{"compound": "barium oxide (BaO)", "space_group": "P6_3/mmc", "method": "LDA", "εs": 22.2, "expt.": "BaO (cubic): static permittivity = 34 (at 1 MHz)"}
{"compound": "LiInRuH6", "space_group": "P312", "method": "LDA", "εs": 24.9}
{"compound": "Mg2ZnO3", "space_group": "P-3m1", "method": "PBEsol", "εs": 14.5}
{"compound": "ordered BaZr0.5Ti0.5O3", "space_group": "Fm-3m", "method": "r²SCAN", "remark": "doubtful: two programs disagree under PBEsol", "εs": 126.3}
{"compound": "ordered LaCN2I0.5Br0.5", "space_group": "Pm", "method": "PBEsol", "εs": 15.1}
{"compound": "BAl4As4Sb", "space_group": "I-4m2", "method": "r²SCAN", "remark": "doubtful", "εs": 11.7}
{"compound": "lithium platinate (Li2PtO3)", "space_group": "C2/m", "system": "at 10 GPa", "method": "r²SCAN", "εs": 12.8}
{"compound": "MgZn2SeTeS", "space_group": "Cm", "method": "PBEsol", "remark": "doubtful", "εs": 9.8}